formula  symmetry  system  method  remark  result
monoclinic ordered Mg$_{2.5}$Zn$_{0.5}$In  C2/m, no. 12  $\mathrm{Cd_{In}}$ defect, sublattice concentration 1/8  r2SCAN  -  unit-cell edge length a 6.232 Å; b-axis lattice constant 6.230 Å; cell parameter along the c axis 9.279 Å; mean dopant-site bond length (CN = 12) 3.135 Å; lattice volume change on a per-atom basis -0.586 %
trigonal Mg$_3$Y$_3$RhCuZn  P3, no. 143  $\mathrm{Rh_{Mg}}$[0] defect, 27-atom host supercell, chemical potentials taken from the elemental phases  HSE06  doubtful: it includes the strain energy of another functional's geometry  formation energy -0.72 eV
rhombohedral CoCuAl$_3$  R3m, no. 160  $\mathrm{V_{Al}}$[0] defect (next to 3 Co), 35 atoms per supercell  HSE03  -  density of electronic states g(E) within roughly 0.4 eV on either side of the Fermi level 0.333 states/eV per atom; spin polarisation in the vicinity of the Fermi level -8.16 %; total magnetization of the cell 12.89 Bohr magnetons; highest spin moment of any atom 1.888 Bohr magnetons
orthorhombic In$_2$VO$_5$  Cmcm, no. 63  -  HSE06  doubtful: it includes the strain energy of another functional's geometry  enthalpy of formation -1.92 eV atom⁻¹
orthorhombic ordered Al$_{1.5}$In$_{0.5}$Cu  Fmm2, no. 42  -  r2SCAN  -  average distance from In to its 15 nearest neighbors 3.007 Å
In2AlAs3  C2  (100) surface, 6.3 Å film  r2SCAN+D3(BJ)  -  computed bandgap energy 0.65 eV
monoclinic LuNbO$_4$  C2/m, no. 12  (110) surface, thickness t = 11.3 Å  HSE06  -  computed bandgap energy 5.36 eV
monoclinic Co$_3$RuAg$_6$Cu$_6$  Pm, no. 6  -  PBEsol  -  average distance from Co to its 12 nearest neighbors 2.644 Å; average distance from Ru to its 12 nearest neighbors 2.674 Å